First-principles data

1. amorphous InGaZnO4 generated with a cooling rate of 3 K/ps, O atom (bonded to 2 In and 1 Zn; 3.59 Å from the defect) at an O vacancy (charge 0; the missing O was bonded to 2 In and 1 Zn; nearest metals In at 1.8 Å, In at 1.9 Å, Zn at 2.0 Å, Ga at 3.0 Å and Zn at 3.4 Å): LAK on r2SCAN geometries (remark: such values missed their lab check; a learned potential made the glass; the sign means little, as η is near 1) ¹⁷O NMR quadrupolar coupling parameter C_Q 4.47 MHz